DFT results

| formula | symmetry | functional | remark | net moment [μB/atom] |
|---|---|---|---|---|
| MnFe4Ga | P-3m1 | r2SCAN | - | 2.18 |
| Ni4Ir3 | I4/mmm | r2SCAN | the magnetic order is undecided | 0.00 |
| BaIr2In3 | P6/mmm | r2SCAN+rVV10 | - | 0.00 |
| Zr5Ge4 | Pnma | r2SCAN | - | 0.00 |